Simulation summary

DFT-r2SCAN gives a Ga atom (bonded to 4 O; 3.65 Å from the defect) at an O vacancy (charge 0; the missing O was bonded to 3 In and 1 Zn; nearest metals In at 1.7 Å, Zn at 2.0 Å, In at 2.5 Å, In at 2.9 Å and In at 2.9 Å) in a-InGaZnO4 (low density, 5.53 g/cc) (remark: such values missed their lab check; a learned potential made the glass) a C_Q (e²qQ/h) of ⁷¹Ga of 13.4 MHz and an EFG tensor asymmetry of 0.81.